Relaxed structures from a DFT study of a free-standing (010) film of 6 cation layers cut from antipolar orthorhombic (Pbca) HfO2; indexed on a 10.0 × 5.2 × 5.0 Å cell, at -1.5% biaxial strain, bare

They can include metastable forms, forms that only their symmetry keeps from distorting, and reference structures, such as a clean host or a free molecule. Many lattices were held, and may come from another functional. Learned potentials proposed many of the starting structures, and made any amorphous part.

A film (24 Hf and 48 O atoms), relaxed in r2SCAN+rVV10:
72
Lattice="4.9659 0 0 0 9.8268 0 0 0 29.4" pbc="T T F"
O 4.879 0.006 6.987
O 4.89 4.872 6.987
O 2.19 2.489 7.242
O 2.136 7.451 7.248
Hf 3.606 8.663 7.939
Hf 3.623 3.72 7.96
Hf 1.052 1.16 8.182
Hf 1.032 6.076 8.168
O 4.384 7.093 8.786
O 4.443 2.194 8.861
O 2.377 4.784 9.126
O 2.372 9.686 9.155
O 4.847 4.744 9.587
O 4.844 9.659 9.578
O 1.861 2.146 10.056
O 1.728 6.995 10.078
Hf 3.593 6.082 10.541
Hf 3.612 1.153 10.586
Hf 1.113 3.791 10.912
Hf 1.063 8.683 10.91
O 3.993 7.861 11.31
O 4.287 2.868 11.447
O 2.414 5.103 11.939
O 2.424 0.093 11.995
O 4.9 0.353 12.097
O 4.893 5.236 12.163
O 1.796 2.85 12.751
O 0.969 7.879 12.823
Hf 3.674 3.803 13.205
Hf 3.79 8.687 13.212
Hf 1.193 1.112 13.555
Hf 1.265 6.055 13.576
O 4.262 2.053 14.047
O 3.272 6.891 13.956
O 0.016 4.642 14.645
O 2.487 9.606 14.612
O 2.477 4.693 14.787
O 4.948 9.555 14.754
O 1.693 1.978 15.443
O 0.703 6.965 15.353
Hf 3.7 1.141 15.824
Hf 3.771 6.026 15.844
Hf 1.173 3.773 16.188
Hf 1.29 8.717 16.194
O 3.997 2.966 16.576
O 3.169 7.764 16.648
O 0.072 0.323 17.236
O 0.064 5.267 17.303
O 2.54 5.007 17.404
O 2.55 0.19 17.46
O 0.678 7.782 17.953
O 0.972 2.948 18.09
Hf 3.901 3.77 18.489
Hf 3.852 8.705 18.487
Hf 1.352 6.067 18.813
Hf 1.372 1.169 18.858
O 3.238 2.081 19.321
O 3.104 7.059 19.343
O 0.12 4.745 19.822
O 0.118 9.657 19.812
O 2.592 4.772 20.244
O 2.588 9.697 20.272
O 0.522 7.107 20.539
O 0.581 2.179 20.614
Hf 3.932 1.162 21.232
Hf 3.912 6.073 21.218
Hf 1.341 8.634 21.439
Hf 1.358 3.75 21.461
O 2.829 2.539 22.15
O 2.775 7.403 22.156
O 0.085 4.92 22.413
O 0.074 9.785 22.413

A film (24 Hf and 48 O atoms), relaxed in r2SCAN+rVV10:
72
Lattice="4.9659 0 0 0 9.8268 0 0 0 29.4" pbc="T T F"
O 2.48 4.91 6.987
O 2.476 9.784 6.985
O 0.26 2.531 7.249
O 0.207 7.401 7.232
Hf 3.757 3.745 7.937
Hf 3.742 8.629 7.957
Hf 1.369 1.159 8.167
Hf 1.339 6.07 8.176
O 2.978 2.18 8.791
O 2.917 7.101 8.849
O 0.024 9.696 9.126
O 0.02 4.768 9.151
O 2.511 4.743 9.585
O 2.52 9.659 9.584
O 0.526 7.06 10.032
O 0.669 2.082 10.084
Hf 3.77 1.168 10.542
Hf 3.75 6.064 10.583
Hf 1.337 3.764 10.924
Hf 1.275 8.702 10.896
O 3.363 2.94 11.324
O 3.063 7.775 11.43
O 4.949 0.196 11.936
O 4.936 4.995 11.99
O 2.463 5.263 12.107
O 2.464 0.31 12.167
O 0.577 7.747 12.697
O 1.444 2.964 12.863
Hf 3.558 3.783 13.221
Hf 3.681 8.704 13.199
Hf 1.133 1.122 13.577
Hf 1.191 6.044 13.555
O 4.077 1.978 13.958
O 3.068 6.978 14.055
O 4.887 4.676 14.596
O 2.404 9.578 14.669
O 4.887 9.578 14.731
O 2.404 4.676 14.804
O 0.585 6.978 15.345
O 1.594 1.978 15.442
Hf 3.616 1.122 15.823
Hf 3.674 6.044 15.845
Hf 1.075 3.783 16.179
Hf 1.199 8.704 16.201
O 3.927 2.964 16.537
O 3.06 7.747 16.703
O 4.948 0.31 17.233
O 4.946 5.263 17.293
O 2.453 4.995 17.41
O 2.466 0.196 17.464
O 0.581 7.775 17.969
O 0.881 2.94 18.076
Hf 3.821 3.765 18.477
Hf 3.758 8.703 18.504
Hf 1.268 6.064 18.817
Hf 1.288 1.168 18.858
O 3.152 2.083 19.316
O 3.01 7.061 19.368
O 0.029 4.744 19.815
O 0.038 9.659 19.816
O 2.504 4.769 20.249
O 2.508 9.696 20.274
O 0.496 2.18 20.608
O 0.435 7.102 20.551
Hf 3.853 1.159 21.233
Hf 3.823 6.07 21.224
Hf 1.261 8.629 21.443
Hf 1.275 3.745 21.463
O 2.744 2.531 22.151
O 2.692 7.401 22.168
O 4.964 4.91 22.413
O 4.961 9.785 22.415
